When Bi2KNa2Rb3 (P3m1) is calculated with DFT-r2SCAN, the lattice constant a is 5.803 Å and the length of lattice vector c is 11.70 Å.

We ran DFT-PBEsol on a neutral tellurium vacancy (6-fold site) in a sheet of SeTe2 (48-atom cell) (remark: doubtful) and found that its VBM depth below vacuum is 5.48 eV.

We ran vdW-DF-cx on substitutional antimony on the tellurium site in Co2CuTe4 (I41/amd) (1 in 16) (remark: doubtful: it includes the strain energy of another functional's geometry) and found that its energy of substitution is 0.31 eV.

We ran EV93 on the (110) face of GaIr2Ti8 (C2/m) (12.3 Å film) and found that its electron work function is 3.03 eV.